Simulation summary

PET-OMat-S (machine-learned potential) run on Ca3Zn2As4 (C2/m), In substituting for Zn, 1 in 8 finished: energy of substitution = 0.5 eV
DFT-HSE06 run on alpha-silver gallium oxide, In_Ag defect, site fraction 1/13 finished: calculated widest DOS gap near the Fermi level EF = 1.704 eV, calculated HOMO-LUMO energy gap ΔEHL = 1.704 eV [experimental value: undoped AgGaO2 (α, delafossite, R-3m): band gap = 2.38 eV]